| Compound | Theory | Bulk modulus [GPa] | expt. |
|---|---|---|---|
| MgAgAs-type SnAuSc | PET-OMat-S (machine-learned potential) | 87 | - |
| B1 SrTe | PBE | 35 | bulk modulus = 40 GPa |